DFT results

At the DFT-PBEsol level, MnRh2In4 (space group P4/mmm) shows a bulk modulus of 121 GPa.

According to PET-OMat-S (machine-learned potential), MoMnFeAl (space group F-43m) has a lowest optical phonon at the zone centre (negative if imaginary) of 173.5 cm⁻¹.

According to PBEsol+DMFT, rhombohedral Sc2AlCo3 (space group R-3m) has a largest lasting moment of a d shell in the paramagnet of 0.257 μB, a largest instantaneous moment of a d shell of 1.432 μB and a mass enhancement of the quasiparticles of 1.377.

At the DFT-PBEsol level, tetragonal Ni9ZnBi2 (space group P4/mmm) shows a volume of 12.5 Å³ per atom.

According to HSEsol, tetragonal Gd3S2F4 (space group I4/mmm) (-1.5% uniaxial strain along [001]) has a calculated band gap of 0.00 eV.

According to B1WC, trigonal CsScMnI6 (space group P312) (-3% biaxial strain in the (0001) plane) has a largest spin moment on one atom of 4.447 μB.

At the PET-OMat-S (machine-learned potential) level, cubic RhCo7 (space group Fm-3m) (+1.5% biaxial strain in the (001) plane) shows an energy relative to the unstrained cell of 3.206 meV/atom and a mean in-plane stress, positive in tension of 2.875 GPa.

At the DFT-PBEsol level, BaMn2F6 (space group P-31m) shows a formation energy of -2.81 eV per atom.

At the DFT-PBEsol level, monoclinic Pt2Ni3Al5 (space group P2/m) (+2.4% uniaxial strain along [001]) shows a volume of 12.8 Å³ per atom.

According to DFT-r2SCAN, hexagonal Hf4C2AsS (space group P-6m2) (-0.5% uniaxial strain along [0001]) has a volume of 15.2 Å³ per atom.

At the DFT (LDA) level, rhombohedral BaB2PbO6 (space group R-3) shows a formation energy of -2.49 eV per atom.

According to DFT-r2SCAN, trigonal GaAlPSb (space group P3m1) (+1.12% shear strain between [0001] and [11-20]) (remark: without LO-TO splitting) has a highest zone-center phonon frequency of 423 cm⁻¹.